When La2TiMoN4 in P-6m2 is calculated with DFT-PBEsol, the formation energy from the elements is -1.18 eV per atom.

When HgPbSTe in Pmm2 is calculated with PET-OMAD-S (machine-learned potential), the formation energy from the elements is -0.21 eV per atom.

We ran SevenNet-l3i5 (machine-learned potential) on PtAuHg2Ge2 in R-3m and found that its formation energy from the elements is -0.08 eV per atom.

When NbWAl10 intermetallic in P312 is calculated with vdW-DF-cx, the formation energy from the elements is -0.19 eV per atom.

When SnWO5 (tin tungsten oxide) in I4mm is calculated with vdW-DF-cx, the formation energy from the elements is -1.70 eV per atom.

We ran DFT (LDA) on Cd4Hg2SSe5 in P3m1 and found that its formation energy from the elements is -0.44 eV per atom.

We ran PET-OMAD-S (machine-learned potential) on InB2N2P in Imm2 and found that its formation energy from the elements is -0.51 eV per atom.

When BiNbO4 (bismuth niobium oxide) in Pnna is calculated with DFT (r2SCAN), the formation energy from the elements is -2.31 eV per atom.

When HfMo2WN2 (hafnium molybdenum tungsten nitride) in P4mm is calculated with PET-OMat-S (machine-learned potential), the formation energy from the elements is -0.63 eV per atom.

We ran MACE-MPA-0 (machine-learned potential) on BaCaZn2Ge2 (barium calcium zinc germanide) in P-6m2 and found that its formation energy from the elements is -0.50 eV per atom.

When Co3Ti3Ge2Si in P-6 is calculated with DFT-PBEsol, the formation energy from the elements is -0.73 eV per atom.

When TaWCr2P4 (tantalum tungsten chromium phosphide) in Amm2 is calculated with AM05, the formation energy from the elements is -0.63 eV per atom.

When Sr2HfSnO6 (strontium hafnium tin oxide) in I4/m is calculated with DFT (LDA), the formation energy from the elements is -3.35 eV per atom.

Experimentally, Ge2Sb2Te5 (P-3m1) has a formation enthalpy of -96.16 kJ/mol (layered tetradymite-like, 298 K, silver-saturated, extrapolated from 455-505 K, EMF of galvanic cells). We ran rVV10 on hexagonal Ge2Sb2Te5 in P-3m1 and found that its formation energy from the elements is -0.11 eV per atom.

When Nd2ZnVO6 (neodymium zinc vanadium oxide) in P4/mmm is calculated with DFT-PBEsol, the formation energy from the elements is -2.65 eV per atom.

We ran DFT-PBE on PrLa3O4Cl4 in I4mm and found that its formation energy from the elements is -3.17 eV per atom.

When Sr2PdHgO4 (strontium palladium mercury oxide) in P4/mmm is calculated with DFT (LDA), the formation energy from the elements is -1.85 eV per atom.

We ran DFT (LDA) on SnGe2C in P3m1 and found that its formation energy from the elements is 0.50 eV per atom.

When Ta4Co7Cu intermetallic in C2/m is calculated with DFT-PBEsol, the formation energy from the elements is -0.20 eV per atom.

When Fe2HoSiC in Cmcm is calculated with DFT-PBE, the formation energy from the elements is -0.54 eV per atom.

Experimentally, CuCl2 (C2/m) has a formation enthalpy of -220.1 kJ/mol (298 K). We ran SevenNet-0 (machine-learned potential) on CuCl2 in Fm-3m (remark: doubtful: it includes the strain energy of another functional's geometry) and found that its formation energy from the elements is -0.19 eV per atom.

We ran PET-OMAD-S (machine-learned potential) on Hf2TiNbN4 (hafnium titanium niobium nitride) in R3m and found that its formation energy from the elements is -1.74 eV per atom.

We ran MACE-MPA-0 (machine-learned potential) on a 2D slab of BiSbSe2Te and found that its formation energy from the elements is -0.28 eV per atom.

We ran PET-MAD-S 1.6 (machine-learned potential) on Al3GaP2N6 in P3m1 and found that its formation energy from the elements is -0.53 eV per atom.